DFT results

According to DFT (PBE), InN (indium nitride) (ε_biax = +0.75% in the (0001) plane) has a strain energy of 1.323 meV per atom and an average in-plane stress (σxx + σyy)/2 (tensile > 0) of 1.755 GPa.

According to optB88-vdW, t-hafnium oxide (remark: doubtful: the result may have an error that comes from the set-up or the analysis) has an average electron effective mass of 0.87 m₀.

According to DFT (PBE), 4H-silicon carbide (9 GPa) has a static k value of 10. Measurements on SiC (4H, P63mc) find a static permittivity of 10 (298 K, undoped).

At the GFN1-xTB (tight binding) level, WMo3S6Se2 [#8] (4 GPa) shows a calculated band-gap energy of 1.2 eV.

At the DFT (PBE) level, MgSnN2 [R-3m] (remark: without LO-TO splitting) shows a highest optical phonon frequency at Γ of 724 cm-1.

According to PBE0, ScGaN2 [#156] has a calculated band-gap energy of 4.1 eV.

At the rev-vdW-DF2 level, Sn3GeO4 [#8] shows a heat of formation of -1.3 eV atom⁻¹.

According to PBE+D3(BJ), Mg2SnS3 [#71] has an average electron effective mass of 0.36 m₀.

According to MACE-MPA-0 (machine-learned potential), TiO2 (titanium dioxide) [#152] (remark: without LO-TO splitting) has a highest optical phonon frequency at Γ of 922 cm-1. In experiments on TiO2 (rutile, P42/mnm), the highest zone-centre phonon is 826 cm⁻¹ (Raman-active B2g mode).

At the SevenNet-0 (machine-learned potential) level, NdAuPb [#164] shows a heat of formation of -0.5 eV atom⁻¹.

At the MS2 level, NaCr2O4 [#141] (lattice parameters set to NaMo2O4 values) shows a maximum atom-resolved spin moment of 2.366 μ_B.

According to DFT (PBEsol), TaVC2 [#123] (remark: doubtful) has a crystallographic density Dx of 10.63 g/cm^3.

According to DFT (PBEsol), Mn2IrCu [#12] (lattice parameters set to Mn2IrPd values) has an avg. NN distance rNN of 2.615 Å and an average Cu-site bond length (12 nearest neighbors) of 2.674 Å.

At the PET-OMAD-S (machine-learned potential) level, Cd3ZnS4 [#156] (ε_biax = -2.4% in the (0001) plane) shows an average volume per atom of 23 Å³ per atom.

At the DFT (PBEsol) level, Fe7Co4Ni3 [#123] (8 GPa) shows a length of lattice vector a of 2.822 Å, a c-axis lattice parameter of 18.66 Å, a crystallographic density Dx of 8.966 g/cm^3, an avg. NN distance rNN of 2.397 Å, a shortest center-to-vertex distance in the Fe coordination polyhedron of 2.392 Å and a longest Fe bond length in the first coordination shell of 2.822 Å.

At the GLLB-SC level, BaMg2Bi2 [#164] shows a calculated minimum direct energy gap of 1.332 eV.